Calculated properties

[TaO(C$_9$H$_6$NO)(OH)$_3$]- (solvent: water), octahedral, singlet, ligand bound by 1 phenolic O and 1 ring N; ligand, in any protonation state: 8-hydroxyquinolinate by ωB97M-V/SMD//B3LYP-D4 with 12 explicit outer waters => net intrinsic atomic orbital charge of the outer-sphere water molecules -0.27 e
[WO$_2$(C$_4$H$_3$O$_5$)(OH)]²⁻ in aqueous solution, octahedral, singlet, ligand bound by 1 alcohol O and 2 carboxyl O; ligand, in any protonation state: L-malate by ωB97M-V/SMD//B3LYP-D4 with 12 explicit outer waters => net intrinsic atomic orbital charge of the outer-sphere water molecules -0.55 e
[Fe(C$_{10}$H$_{12}$N$_2$O$_8$)(OH)]²⁻ in aqueous solution, pentagonal bipyramidal, sextet, ligand bound by 2 amine N and 4 carboxyl O; ligand, in any protonation state: ethylenediaminetetraacetate by ωB97M-V/SMD//B3LYP-D4 with 12 explicit outer waters => net intrinsic atomic orbital charge of the outer-sphere water molecules -0.57 e
[MoO$_2$(C$_4$H$_4$O$_5$)(OH)(H$_2$O)]- (solvent: water), octahedral, singlet, ligand bound by 1 alcohol O and 1 carboxyl O, protonated at carboxyl O; ligand, in any protonation state: L-malate by ωB97M-V/SMD//B3LYP-D4 with 12 explicit outer waters => net intrinsic atomic orbital charge of the outer-sphere water molecules -0.11 e
[Y(C$_6$H$_4$O$_7$)(H$_2$O)$_5$]- (solvent: water), dodecahedral, singlet, ligand bound by 1 alcohol O and 2 carboxyl O; ligand, in any protonation state: citrate by ωB97M-V/SMD//B3LYP-D4 with 12 explicit outer waters => net intrinsic atomic orbital charge of the outer-sphere water molecules -0.32 e
[WO$_3$(C$_3$H$_4$O$_3$)]²⁻ in aqueous solution, trigonal bipyramidal, singlet, ligand bound by 1 alcohol O and 1 carboxyl O; ligand, in any protonation state: L-lactate by ωB97M-V/SMD//B3LYP-D4 with 12 explicit outer waters => net intrinsic atomic orbital charge of the outer-sphere water molecules -0.58 e